crystal; symmetry; system; functional; remark; total spin magnetic moment of the cell [μ_B]; maximum atom-resolved spin moment [μ_B]
Rh2Pd13; P-1; Au substituting for Rh, 1 in 4; OFR2; doubtful: a missing or small moment may come from starting with too little spin, or none; 0.013; 0.006
Al₇P₆As; #44; neutral Al-on-P antisite (Al_P) (site 2 of 3), 28-atom simulation cell; DFT (LDA); doubtful; 0.348; 0.104
Mg₄Sn₃Ge₃O₁₆; #156; neutral Mg vacancy (V_Mg) (site 1 of 4), 26-atom simulation cell; r²SCAN+D3(BJ)-ATM; -; 2; 0.510
PdSe₆Br₂; #2; S on the Br site (S_Br), 1/6 substitution; r²SCAN+D3(BJ); -; 1; 0.283